Calculated properties

crystal & symmetry & system & method & remark & result \\
\hline
Al-substituted 3C-SiC (F-43m) at a doping level of 1.8×10²¹ atoms/cm³ (3.7% of C lattice positions) & - & periodic neutral impurities, r2SCAN lattice of the undoped host & DFT-r2SCAN & not checked against measurements & average linear lattice expansion if the cell were free to relax 1.119 %; dopant lattice expansion coefficient β = (Δa/a)/N 6.24 Å3; computed E$_{g}$(strained) − E$_{g}$(unstrained) for the dopant-induced lattice strain alone 0.022 eV \\
gaseous RhF2⁺ & - & triplet, cation of: rhodium difluoride & ωB97X-D3(BJ) & - & energy of zero-point vibrations 0.123 eV \\
bare (100) face of TiN & - & reaction [C4H7O]* + MoO2Cl2 → Cl* + [C4H7O]MoO2Cl* at a full inhibitor layer of butanal (bound by butanal → C4H7O* + ½ H2; 5.6 per nm²), 1.78 nm² slab cell, gas phase at 10 Pa & transition-state theory on r2SCAN+rVV10 & not checked against measurements; from a constrained structure, not a true saddle; the top may be a constrained point on the way into the layer; with estimated vibrations & E$_{a}$(from adsorbed state, 400 °C) in the Arrhenius rate law 1.06 eV; log10 of the attempt frequency for reaction from the adsorbed state in s⁻¹ at 400 °C 12.0; log k (base 10, k in s⁻¹) for the surface reaction from the adsorbed state at 400 °C 4.0; common logarithm of the rate coefficient for the reverse process (per second) at 400 °C -2.1; log₁₀ of the forward reaction rate per surface site (s⁻¹) at 400 °C, back reaction ignored -4.9 \\
vanadium trialuminide & I4/mmm, tetragonal & Al on the vanadium site, tetragonal D0_22-ordered, space group I4/mmm (No. 139) & LAK + defect scattering theory & not checked against measurements; only the initial slope, as a whole at.% may add far less; may not be converged with the cell's size; may not be converged with the k-points & direction-averaged residual resistivity per atomic percent in the dilute limit 355 μΩ cm per at.% \\
attack by H$_{3}$PO$_{4}$(aq) on the SiON model cluster Si(NH$_{2}$)$_{2}$(OH)-OSiH$_{3}$ with rupture of the Si–O bond & - & 3 additional explicit water molecules, 1 M etchant, associative mechanism & r2SCAN-D4/SMD//B3LYP-D4 & this method missed its lab check; probably overstates the barrier, as another protonated group would leave first; a lower path may exist & Gibbs free energy barrier at 25 °C (largest rise from the reactants or any preceding minimum) 74.8 kJ mol⁻¹; log10(k$_{Eyring}$/s⁻¹) per bond at 25 °C with 1 mol/L etchant -0.3 \\
HfCl$_{4}$/Si(111):Cl, with each top-layer Si bonded to a single Cl & - & molecular adsorption, coverage 0.87 nm⁻² & RPBE-D3//r2SCAN+rVV10 & not checked against measurements & E$_{ad}$ (negative values indicate attraction to the surface) -0.31 eV \\
Au adatom on a free-standing graphene monolayer with one missing C atom & - & in its adsorbed configuration & r2SCAN+rVV10 & - & q$_{Bader}$(Au) 0.26 e; Hirshfeld moment on Au 0.39 μ_B; net spin magnetization 1 μ_B; closest Au–C distance 2.03 Å \\
amorphous In-Ga-Zn oxide (In:Ga:Zn = 2:1:1) & - & Zn atom (bonded to 4 O at 1.89 to 2.13 Å), defect-free, quenched sample 5 & r2SCAN with semicore states & such values missed their lab check; a learned potential made the glass & C_Q (e²qQ/h) of ⁶⁷Zn -26.4 MHz \\
HfO$_{2}$ (polar orthorhombic Pca2₁) doped with Sr on 3.12% of the cation sublattice and charge-balanced by vacancies on 1.56% of O sites & - & coherently strained (111) film, -3% biaxial, disorder represented by one Hf$_{31}$SrO$_{63}$ quasirandom cell, single ferroelectric domain, 1-axis long, 3-axis parallel to the fluorite-referenced polarization & r2SCAN+rVV10 & not checked against measurements & piezoelectric coefficient e$_{33}$ -2.26 C m⁻²; piezoelectric coefficient e$_{31}$ -1.17 C m⁻²; piezoelectric coefficient e$_{32}$ -1.90 C m⁻²; piezoelectric coefficient e$_{15}$ -0.12 C m⁻²; piezoelectric coefficient e$_{24}$ 0.65 C m⁻² \\
ZrO$_{2}$ in the polar orthorhombic Pca2_1 structure with Y replacing 6.25% and Si replacing 3.12% of the cations, charge-balanced by vacancies on 1.56% of the O sites & - & σ = 0, Zr$_{29}$Y$_{2}$SiO$_{63}$ SQS (one configuration), monodomain, direction 1 = longest axis, direction 3 = +P defined from the fluorite structure & DFT-PBEsol & not checked against measurements; functionals disagree widely & piezoelectric coefficient d$_{33}$ -0.7 pm/V; d33,f (clamped film, along c) -1.50 pm/V \\
reaction of S(O)$_{2}$(OH)(OOH) with GeH$_{2}$(GeH$_{3}$)$_{2}$ in water to give H$_{2}$SO$_{4}$ and GeH(OH)(GeH$_{3}$)$_{2}$ & - & 1 M in pure H2O, no dissociation, no explicit solvent waters & LC-ωPBE-D3(BJ)/SMD//B3LYP-D4 & checked against only a few measurements & reaction free energy at 25 °C -377.1 kJ mol⁻¹ \\
Ru & P63/mmc & solute Mo on the (0001) surface, unreconstructed, with the B step (close-packed, with a triangular microfacet), on the vicinal (01-19) surface with terraces 10.5 Å wide on average, between A and B steps in turn, one Mo per 8.1 Å of step, with Mo as an adatom on the terrace, in an fcc hollow & DFT-PBEsol & - & vertical distance above the unrelaxed terrace plane 1.67 Å; nearest Mo–Ru separation 2.32 Å \\
N on O's site in amorphous In-Ga-Zn oxide (In:Ga:Zn = 1:3:2) & - & at an O site originally bonded to Ga at 1.87 Å, Ga at 1.87 Å, Ga at 1.88 Å & DFT-r2SCAN & a learned potential made the glass; not checked against measurements, and a related check on crystals missed; a single hole may be bound too weakly; one site in one model & (0/+1) defect level below the bottom of the conduction band 1.71 eV; (-1/0) defect level below the bottom of the conduction band 0.73 eV; (0/+1) defect level above the top of the valence band 0.06 eV; (-1/0) defect level above the top of the valence band 1.04 eV \\
OCCHCO/Co(0001) adsorption system & - & - & rev-vdW-DF2 & this method missed its lab check & formation energy (gas-phase references: H$_{2}$O, CH$_{4}$, H$_{2}$) 4.19 eV \\
amorphous Ga-Zn oxide (Ga:Zn = 5:1) & - & O atom (bonded to 3 Ga at 1.84 to 1.94 Å) (the 2nd highest in coupling of 3 such), defect-free, quenched sample 1 & LAK on r2SCAN geometries & such values missed their lab check; a learned potential made the glass & ¹⁷O C_Q 5.75 MHz \\
melt-quenched amorphous InGaZnO$_{4}$ (quench rate 3 K/ps) & - & In atom (bonded to 5 O; to 6 O without the defect; 2.32 Å from the defect) at an O vacancy holding one H (charge +1; as H on metal; the missing O was bonded to 3 In; nearest metals In at 1.9 Å, In at 2.2 Å, In at 2.3 Å, Ga at 2.9 Å and Ga at 3.5 Å) & DFT-r2SCAN & not checked against measurements; a learned potential made the glass; without the cell's charged background, about 0.2 eV higher per unit of positive charge; with the core hole its sign may differ & ΔE$_{B}$(In 1s, initial state) with respect to the pristine-film In average 0.15 eV; change in the atom's initial-state In 1s binding energy on introducing the defect 0.59 eV \\
the reaction TiCl4(g) + 7/6 Al(CH3)3(g) → TiAl(s) + 1/6 AlCl3(g) + 7/2 CH3Cl(g) & - & - & optB88-vdW//rev-vdW-DF2 & this method missed its lab check, putting depositions too far uphill & reaction energy (electronic) 4.44 eV; reaction free energy ΔG(T = 200 °C, p$_{i}$ = 1 bar for each gas) 3.91 eV; reaction free energy ΔG(T = 300 °C, p$_{i}$ = 1 bar for each gas) 3.79 eV; reaction free energy ΔG(T = 400 °C, p$_{i}$ = 1 bar for each gas) 3.68 eV \\
SiH$_{4}$ on a fluorinated rutile TiO$_{2}$(110) slab with 5.2 terminal and 5.2 bridging F per square nanometre & - & molecular adsorption, coverage 0.87 nm⁻² & rev-vdW-DF2//r2SCAN+rVV10 & not checked against measurements; depends on the slab's thickness; the surface is metastable, as it has a lower form; at best metastable, as a reacted form is lower in r2SCAN+rVV10 & E$_{ad}$ (negative values indicate attraction to the surface) -0.15 eV \\
distorted form of the adsorbate-free c-TaN(100) surface & - & F atom (in F2S; bonded to S; one of 2 alike) of reacted SF6 (split into F2S (on Ta) and 4 × F (on Ta)), coverage 0.65 × 10¹⁴ cm⁻² & r2SCAN on r2SCAN+rVV10 geometries & the thin slab distorts; the surface is metastable, as it has a lower form; other products may be lower & ground-state QTAIM charge of F -0.65 e; F Bader charge (core-hole state, incl. hole charge) 0.00 e; adsorbate's uptake of Bader electrons in response to core ionisation (overstates the charge transfer) 0.86 \\
gaseous IrCl2 & - & - & PBE0-D3(BJ) & spin-orbit coupling is treated only roughly & electric dipole moment 0.00 D; ε$_{HOMO}$ -7.88 eV; computed E$_{gap}$ (HOMO-LUMO) 3.19 eV; E$_{ZPE}$ 5.9 kJ mol⁻¹; S⦵(298 K) 291 J/(mol K); harmonic vibrational frequency of the most intense IR band 428 cm^-1 \\
amorphous SiO2 with 4.1 OH per nm² & - & reaction [C2H3O2]* + HfCp2Me2 → Me* + [C2H3O2]Hf(C5H5)2Me (HfCp2Me2 = bis(cyclopentadienyl)dimethylhafnium) at a full inhibitor layer of acetic acid (bound by AcOH + OH* → C2H3O2* + H2O; 3.4 per nm²), 1.45 nm² cell & rev-vdW-DF2//r2SCAN+rVV10 & not checked against measurements; a higher saddle may lie on the way; an unconfirmed saddle; one patch of a glass that a learned potential made; the slab has a lower form & E$_{TS}$ − E(separated reactants) 0.33 eV; E$_{a}$ from the adsorbed state 1.03 eV \\
single Cu adatom on suspended graphene containing a divacancy with its 4 edge atoms alternately replaced by N and O & - & at the saddle point for penetration through the sheet & r2SCAN+rVV10 & - & distortion energy of the sheet 0.47 eV \\
gas-phase dissociative electron attachment e⁻ + Se(SiMe3) → Se⁻ + SiMe3 & - & - & ωB97M-V//ωB97X-D3(BJ) & not checked against measurements & thermodynamic threshold (T = 0 K) 1.52 eV \\
two-atom system of uncharged Y and I in free space & - & lowest state identified, atoms colliding head-on, vs. initial relative kinetic energy & scalar-relativistic LDA & not checked against measurements & minimum internuclear distance at a collision energy of 1 eV 2.037 Å; minimum internuclear distance at a collision energy of 3 eV 1.967 Å; minimum internuclear distance at a collision energy of 10 eV 1.806 Å; minimum internuclear distance at a collision energy of 30 eV 1.574 Å; minimum internuclear distance at a collision energy of 100 eV 1.251 Å; minimum internuclear distance at a collision energy of 300 eV 0.961 Å \\
the gas-phase abstraction IrCl(CO)3 + H → Ir(CO)3 + HCl & - & - & ωB97X-D3(BJ) & - & entropy of activation at 298 K with respect to the free reactants (doublet channel, 1 bar standard state) -92.4 J/(mol K); vibrational zero-point component of Δ‡H on the doublet PES referenced to the separated reactants 8.9 kJ mol⁻¹ \\
splitting of chemisorbed CH$_{3}$O into adsorbed CH$_{3}$ and an oxygen adatom on Al-terminated Al$_{3}$Ta(110) & - & - & harmonic transition-state theory on rev-vdW-DF2 & this method missed its lab check on barriers; a structure isn't fully relaxed & log10 k$_{fwd}$ (s⁻¹) at 200 °C -1.3; log10 k$_{fwd}$ (s⁻¹) at 300 °C 1.4; log10 k$_{fwd}$ (s⁻¹) at 400 °C 3.3; log10 of the reverse rate constant in s⁻¹ at 300 °C, per site at unit coverages -6.7 \\
Mo(110), with half a layer of O in threefold hollows (2×1) & - & C atom (bonded to 2 H, C and Ga; one of 3 alike) of intact adsorbed GaEt3, coverage 0.89 per nm² & r2SCAN ΔSCF on r2SCAN+rVV10 geometries & not checked against measurements; at best metastable, as a reacted form is lower & core-level C 1s binding-energy shift (relative to C bonded to 2 H, C and Ga in gaseous GaEt3, after adding the adsorbate-free surface's work function) -1.37 eV; initial-state part of the C 1s shift (relative to C bonded to 2 H, C and Ga in gaseous GaEt3, after adding the adsorbate-free surface's work function) 0.36 eV; final-state (screening) part of the C 1s shift (relative to C bonded to 2 H, C and Ga in gaseous GaEt3, after adding the adsorbate-free surface's work function) -1.73 eV \\
aqueous-phase scission of the tantalum–oxygen bond in TaO(OH)$_{2}$-OTaO(OH)$_{2}$ (a molecular model for Ta$_{2}$O$_{5}$) by H$_{2}$O$_{2}$ (whose oxygen–oxygen bond stays intact) & - & with 3 extra explicit water molecules and 1 M etchant, route where the new group first attaches to the metal & ωB97M-V/SMD//B3LYP-D4 & this method missed its lab check; the change with temperature is unreliable; the metal has fewer neighbors than in many solids, so may react far more easily than its film; the metal may hold too few waters; ωB97M-V's barriers on metals are below measured ones; forms with a further bridge, which can be much lower, were left out & Gibbs free energy barrier at 80 °C (largest rise from the reactants or any preceding minimum) 62.1 kJ mol⁻¹; log10(k$_{Eyring}$/s⁻¹) per bond at 80 °C with 1 mol/L etchant 3.7 \\
the reaction Ir(CH3CH(CH2)CH3)(CO)3* → Ir(CO)3* + CH3CH(CH2)CH3* on Al/Ir-terminated IrAl(110) & - & - & RPBE//rev-vdW-DF2 & this method puts whole depositions too far uphill & Δ$_{r}$E for separately adsorbed species -0.34 eV \\
indium(III) phosphide & F$\bar{4}$3m, cubic & shear plane (111), shear direction [11$\bar{2}$], constant isotropic confining pressure 8 GPa, all other stresses relaxed, stress and strain zeroed after pressurization & DFT-r2SCAN & - & strain along the plane normal under 21% shear -0.6 %; strain along the plane normal under 24.5% shear -0.9 %; strain along the plane normal under 28% shear -1.3 %; strain along the plane normal under 31.5% shear -1.8 %; strain along the plane normal under 35% shear -2.2 % \\
amorphous Al$_{2}$O$_{3}$ surface with OH at an areal density of 7.2 nm⁻² & - & C atom (bonded to 2 H and 2 C) of intact adsorbed EtCOOH, coverage 0.90 × 10¹⁴ cm⁻² & r2SCAN ΔSCF on r2SCAN+rVV10 geometries & one small patch, and a learned potential made the glass; the surface is metastable, as it has a lower form & binding energy E$_{b}$ of the carbon 1s level with respect to the vacuum level of the surface without adsorbates (calibrated to one measured line) 291.17 eV \\
gaseous FeS & - & name: iron monosulfide & B2GP-PLYP-D3(BJ)//ωB97X-D3(BJ) & the triplet is spin-contaminated, so the true gap may differ much & electronic energy of the S = 1 state relative to the S = 2 state 0.96 eV \\